InGaSb [P63/mmc]
functional: rev-vdW-DF2
formation energy from the elements: 0.03 eV/atom

WIrCu [P4/nmm]
functional: rSCAN
N(E) within ~0.2 eV of E_F: 0.649 states/eV per atom